Simulation summary

Ir8Ti [I4/mmm] / DFT (r2SCAN) (remark: metallic, and in good metals electrons carry most of the heat) / bulk over shear modulus: 1.73 / longitudinal sound speed: 5.49 km/s / transverse sound speed: 3.14 km/s / mean sound speed: 3.48 km/s / Debye temperature: 428 K / minimum lattice thermal conductivity: 1.1 W/(m K)
β-K2SO4-type O4SeTl2 / DFT (r2SCAN) / bulk over shear modulus: 3.34 / longitudinal sound speed: 2.22 km/s / transverse sound speed: 1.03 km/s / mean sound speed: 1.16 km/s / Debye temperature: 129 K / minimum lattice thermal conductivity: 0.33 W/(m K)
I3NaO8 [P-4] / DFT (r2SCAN) / bulk over shear modulus: 1.62 / longitudinal sound speed: 2.74 km/s / transverse sound speed: 1.60 km/s / mean sound speed: 1.77 km/s / Debye temperature: 209 K / minimum lattice thermal conductivity: 0.52 W/(m K)
La4NiPt [P2_1/m] / DFT (r2SCAN) / bulk over shear modulus: 2.95 / longitudinal sound speed: 2.72 km/s / transverse sound speed: 1.32 km/s / mean sound speed: 1.48 km/s / Debye temperature: 143 K / minimum lattice thermal conductivity: 0.31 W/(m K)
MgCu4Sn-type MgNi4Pr / DFT (r2SCAN) (remark: metallic, and in good metals electrons carry most of the heat) / bulk over shear modulus: 2.35 / longitudinal sound speed: 5.06 km/s / transverse sound speed: 2.64 km/s / mean sound speed: 2.95 km/s / Debye temperature: 359 K / minimum lattice thermal conductivity: 0.96 W/(m K)
C20H20Br4I2N4 [P-1] / r2SCAN+rVV10 / bulk over shear modulus: 2.64 / longitudinal sound speed: 2.85 km/s / transverse sound speed: 1.43 km/s / mean sound speed: 1.60 km/s / Debye temperature: 210 K / minimum lattice thermal conductivity: 0.61 W/(m K)
chalcopyrite As2MgSn [I-42d] / r2SCAN+rVV10 / bulk over shear modulus: 2.24 / longitudinal sound speed: 4.44 km/s / transverse sound speed: 2.35 km/s / mean sound speed: 2.63 km/s / Debye temperature: 259 K / minimum lattice thermal conductivity: 0.56 W/(m K)
VSiP [C2/m] / DFT (r2SCAN) (remark: metallic, and in good metals electrons carry most of the heat) / bulk over shear modulus: 1.00 / longitudinal sound speed: 9.17 km/s / transverse sound speed: 6.00 km/s / mean sound speed: 6.57 km/s / Debye temperature: 849 K / minimum lattice thermal conductivity: 2.2 W/(m K)
Y3HfZr2N6 [C2/m] / DFT (r2SCAN) (remark: metallic, and in good metals electrons carry most of the heat) / bulk over shear modulus: 1.38 / longitudinal sound speed: 7.54 km/s / transverse sound speed: 4.58 km/s / mean sound speed: 5.06 km/s / Debye temperature: 640 K / minimum lattice thermal conductivity: 1.7 W/(m K)
CaNiSi [P4/nmm] / DFT (r2SCAN) (remark: metallic, and in good metals electrons carry most of the heat) / bulk over shear modulus: 1.59 / longitudinal sound speed: 5.70 km/s / transverse sound speed: 3.34 km/s / mean sound speed: 3.70 km/s / Debye temperature: 417 K / minimum lattice thermal conductivity: 0.99 W/(m K)
Ca2Pd6Sn [C2/m] / DFT (r2SCAN) (remark: metallic, and in good metals electrons carry most of the heat) / bulk over shear modulus: 3.19 / longitudinal sound speed: 4.31 km/s / transverse sound speed: 2.03 km/s / mean sound speed: 2.28 km/s / Debye temperature: 254 K / minimum lattice thermal conductivity: 0.65 W/(m K)
HfNiP2 [P4/nmm] / DFT (r2SCAN) (remark: metallic, and in good metals electrons carry most of the heat) / bulk over shear modulus: 2.02 / longitudinal sound speed: 5.65 km/s / transverse sound speed: 3.09 km/s / mean sound speed: 3.44 km/s / Debye temperature: 424 K / minimum lattice thermal conductivity: 1.1 W/(m K)